- Al4CO4 (space group Cmc21), +2% uniaxial strain along [010], other dimensions held: r2SCAN meta-GGA calculated E_gap 4.31 eV
- CrIr3 (space group Pm-3m): SevenNet-l3i5 (machine-learned potential) (remark: without LO-TO splitting) top zone-centre optical mode 201 1/cm
- tetragonal molybdenum zirconium nitride (Mo4ZrN4) (space group #87): r2SCAN meta-GGA enthalpy of formation -0.58 eV atom⁻¹
- Cs2MnCl5Br (space group I4mm): HSE06 hybrid DFT wavenumber of the lowest-lying optical phonon at the Brillouin zone centre (negative if imaginary) 41.64 1/cm
- rhombohedral AgGaS2 (AGS) (space group #160): HSE06 hybrid DFT (remark: doubtful: it includes the strain energy of another functional's geometry) enthalpy of formation -0.44 eV atom⁻¹; vs expt.: AgGaS2 (I-42d): formation enthalpy = -302.8 kJ/mol (298 K, EMF)
- triclinic Ca2Sn3Al intermetallic (space group #1): optB86b-vdW average DOS within approximately ±0.4 eV of the Fermi level 0.477 states/eV per atom
- monoclinic WO3 (tungstic oxide) (space group #14), strained +2.4% in shear between [001] and [010]: GGA-PBEsol (remark: without LO-TO splitting) top zone-centre optical mode 1059 1/cm
- trigonal francium gold sulfide (FrAu3S2) (space group #164): GGA-PBEsol B0 12 GPa